{"compound": "AlScY(10-11)", "space_group": "P63/mmc", "method": "r2SCAN meta-GGA", "surface energy [J/m2]": 1.3}
{"compound": "Pd2SrTl2(113)", "space_group": "Pnma", "method": "r2SCAN meta-GGA", "surface energy [J/m2]": 0.7}
{"compound": "Bi2GaIn3S9(101)", "space_group": "P21/m", "method": "r2SCAN+rVV10", "surface energy [J/m2]": 0.4}
{"compound": "ordered Mg0.2Cd0.8Te(310)", "space_group": "I-4", "method": "r2SCAN+rVV10", "surface energy [J/m2]": 0.5}
{"compound": "lithium zinc phosphide (LiZnP)", "space_group": "F-43m", "system": "(110) face", "method": "r2SCAN+rVV10", "surface energy [J/m2]": 0.8}
{"compound": "beta-O4TeV(010)", "space_group": "P21/c", "method": "r2SCAN meta-GGA", "surface energy [J/m2]": 0.4}
{"compound": "Zn(NO3)2", "space_group": "Pa-3", "system": "(210) surface", "method": "r2SCAN meta-GGA", "surface energy [J/m2]": 0.3}
{"compound": "CN4Ti8(100)", "space_group": "P-4m2", "method": "GGA-PBEsol", "surface energy [J/m2]": 1.9}
{"compound": "LiNiSbO4", "space_group": "Imma", "system": "(211) surface", "method": "r2SCAN meta-GGA", "surface energy [J/m2]": 1.3}
{"compound": "HfIrV(131)", "space_group": "Cmcm", "method": "r2SCAN meta-GGA", "surface energy [J/m2]": 2.7}
{"compound": "Al2Hf3N(210)", "space_group": "P4132", "method": "r2SCAN meta-GGA", "surface energy [J/m2]": 2.1}
{"compound": "Nb4O13Tl4(100)", "space_group": "Pmma", "method": "r2SCAN meta-GGA", "surface energy [J/m2]": 0.7}
{"compound": "CuV2(013)", "space_group": "Immm", "method": "r2SCAN meta-GGA", "surface energy [J/m2]": 2.2}
{"compound": "half-Heusler RuTeZr(110)", "method": "r2SCAN meta-GGA", "surface energy [J/m2]": 1.4}
{"compound": "CuGe2Pr(110)", "space_group": "Cmcm", "method": "r2SCAN meta-GGA", "surface energy [J/m2]": 1.1}
{"compound": "GeNi2Zr(10-16)", "space_group": "P63/mmc", "method": "r2SCAN meta-GGA", "surface energy [J/m2]": 2.1}
{"compound": "dhcp lanthanum(20-23)", "space_group": "P63/mmc", "method": "r2SCAN meta-GGA", "surface energy [J/m2]": 0.8}
{"compound": "MoSi2-type CuHf2(101)", "space_group": "I4/mmm", "method": "r2SCAN meta-GGA", "surface energy [J/m2]": 2.2}
{"compound": "stannite copper cadmium germanium sulfide(001)", "method": "r2SCAN meta-GGA", "surface energy [J/m2]": 0.4}
{"compound": "Ca16Ge15O46(CO2)", "space_group": "P-1", "system": "(-111) surface", "method": "r2SCAN meta-GGA", "surface energy [J/m2]": 1.0}
{"compound": "Hf7O32SiSn8(001)", "space_group": "Fmmm", "method": "r2SCAN meta-GGA", "surface energy [J/m2]": 1.3}
{"compound": "Mo2Pd3(20-1)", "space_group": "C2/m", "method": "r2SCAN meta-GGA", "surface energy [J/m2]": 2.0}
{"compound": "cubic FeSbV(331)", "method": "r2SCAN meta-GGA", "surface energy [J/m2]": 1.6}
{"compound": "Zr2Be17", "space_group": "R-3m", "system": "(10-14) surface", "method": "r2SCAN+rVV10", "surface energy [J/m2]": 3.0}